First-principles data

SnNbO3 in P-1
functional: r²SCAN+rVV10
enthalpy of formation: -2.33 eV/atom

LaAu2InO4 in P-1
functional: r2SCAN meta-GGA
enthalpy of formation: -1.64 eV/atom

Cu2HfRuS5 in R3m
functional: r²SCAN+rVV10
enthalpy of formation: -0.84 eV/atom

Sc3Si4Bi3 in P6_3/mmc
functional: r²SCAN+rVV10
enthalpy of formation: -0.15 eV/atom

Mn2Fe3Ga in P-3m1
functional: r2SCAN meta-GGA
enthalpy of formation: 0.07 eV/atom

Mg2VSe4F in P2_1/m
functional: r²SCAN+rVV10
enthalpy of formation: -1.49 eV/atom

CaTi2Te5 in P4/mmm
functional: r2SCAN meta-GGA
enthalpy of formation: -0.77 eV/atom

Y2TiN2 in Cmm2
functional: r2SCAN meta-GGA
enthalpy of formation: -1.58 eV/atom

Nb6Mo2CN in Fm-3m
functional: r2SCAN meta-GGA
enthalpy of formation: -0.17 eV/atom

strontium peroxide (SrO2) in P-6m2
functional: r2SCAN meta-GGA
enthalpy of formation: -1.86 eV/atom
measured: SrO2 (I4/mmm): formation enthalpy = -153.6 kcal/mol (298 K)

Ni2ZrS4 in P6_3/mmc
functional: r²SCAN+rVV10
enthalpy of formation: -0.92 eV/atom

Na2FeI4 in Amm2
functional: r²SCAN+U+rVV10
enthalpy of formation: -0.93 eV/atom

Ti2Co2NiCuInGa in Pmm2
functional: r2SCAN meta-GGA
enthalpy of formation: -0.36 eV/atom

AlV2O4 in I4_1md
functional: r²SCANh
enthalpy of formation: -2.99 eV/atom

ZrW2O7 in P2_1/c
functional: r²SCAN+rVV10
enthalpy of formation: -2.69 eV/atom

LuScCr4Si4 in P4/mmm
functional: GGA-PBEsol
enthalpy of formation: -0.46 eV/atom

ReMnGe2 in P2_1
functional: r2SCAN meta-GGA
enthalpy of formation: -0.03 eV/atom

Bi2CrS4 in C2/m
functional: r²SCAN+rVV10
enthalpy of formation: -0.61 eV/atom

Pa2GaC2 in I4/mmm
functional: r2SCAN meta-GGA
enthalpy of formation: -0.45 eV/atom

Fe4Sb in I4/mmm
functional: r2SCAN meta-GGA
enthalpy of formation: 0.18 eV/atom

SrSc2O2 in I4/mmm
functional: r2SCAN meta-GGA
enthalpy of formation: -2.50 eV/atom

AlP3O6F6 in R-3, spin polarisation off
functional: r²SCAN+rVV10
enthalpy of formation: -2.83 eV/atom

La4Al2O9 in P2_1/c, spin polarisation off
functional: r2SCAN meta-GGA
enthalpy of formation: -3.63 eV/atom

MgHfVN3 in C2/m
functional: r2SCAN meta-GGA
enthalpy of formation: -1.50 eV/atom

BaMg2In2N4 in P-3m1
functional: r2SCAN meta-GGA
enthalpy of formation: -0.52 eV/atom

Ta2Se5 in P2_1/m, spin polarisation off
functional: r²SCAN+rVV10
enthalpy of formation: -0.82 eV/atom

Co2Sc2Se5 in Cm
functional: r²SCAN+rVV10
enthalpy of formation: -1.20 eV/atom

Ti2RuSi in Cmcm
functional: r2SCAN meta-GGA
enthalpy of formation: -0.81 eV/atom

Ti2MnIr in Fm-3m
functional: r2SCAN meta-GGA
enthalpy of formation: -0.68 eV/atom

La2Mg2Te5 in P-4m2
functional: r²SCAN+rVV10
enthalpy of formation: -1.48 eV/atom

LaGa3O3 in P21/m
functional: r2SCAN meta-GGA
enthalpy of formation: -1.96 eV/atom

KNa2Sb in Pmmn
functional: HSEsol
enthalpy of formation: -0.49 eV/atom